TaNbInGe [P-3m1, #164]
functional: PBEsol
volume: 18.9 Å³ per atom